Calculated properties

With PBEsol on r2SCAN geometries, we obtain for an extra Au atom in hydrogenated amorphous silicon carbonitride (SiCN:H) with 39% H (charge +1, Fermi level at mid-gap, mean over cells' lowest sites) (remark: not checked against measurements; the glass is a bond-switching model) a solution energy (against bulk Au) of 2.07 eV and a solution energy (against a free Au atom) of -1.67 eV.